tungsten(IV) sulfide, knocked-on sulfur atom, 2H polytype, bonded to 3 W, 150-atom cell at 0 K, at r2SCAN+rVV10's lattice, kicked along [-0.18 -0.82 1 0.12], 50° from pointing at a bonded neighbour, on a line that passes 0.8 Å from the W atom 3.9 Å ahead | r2SCAN molecular dynamics (remark: not checked against measurements) | threshold displacement energy (for any lasting damage): 11.4 eV
disilicon dinitride oxide, knocked-on silicon atom, sinoite structure, axes c < b < a, bonded to 3 N and 1 O, 200-atom cell at 0 K, kicked about 3° off the line of one of its bonds, towards that neighbour, 3° from pointing at a bonded neighbour, 97° from the c axis, on a line that passes 0.1 Å from the O atom 1.6 Å ahead | r2SCAN molecular dynamics (remark: this method missed its lab check in oxides) | threshold displacement energy (for any lasting damage): 31.1 eV | threshold displacement energy (for a Frenkel pair, not necessarily of the struck atom): 31.1 eV